{"formula": "tetragonal LaFe2Ge2", "sg": "I4/mmm, No. 139", "xc": "HSE12", "DOS within ~0.2 eV of EF [states/eV per atom]": 0.275}
{"formula": "rhombohedral ThCdNAs", "sg": "R-3m, No. 166", "case": "+1.5% axial strain in the [11-20] direction", "xc": "SevenNet-0+D3(BJ) (machine-learned potential)", "strain energy per atom [meV per atom]": 1.131, "stress along the uniaxial loading direction (positive for tension) [GPa]": 1.182}